Simulation summary

Within r2SCAN+rVV10, Ir2Sr3O9 [C2, monoclinic] is found to have an average volume per atom of 12.5 A^3/atom. Within PBE, Rh8Y [I4/mmm, tetragonal] is found to have a ρ of 11.03 g/cm3, a decomposition energy ΔE_d (compound minus competing phases) of 130 meV per atom, a cohesive energy (E_coh) of 5.67 eV atom⁻¹ and a density of states at the Fermi level of 1.80 per eV per atom.